Calculated properties

Calculations on Fe₃Ni₂Pt₄ (C2/m) with r²SCAN yield a minimum atomic pair distance r_min of 2.549 angstrom.
Calculations on the (001) surface of CuMoO4-III (P-1) (17.4 Å film) with GGA-PBEsol (remark: not the ground state) yield a surface energy of 0.31 J/m².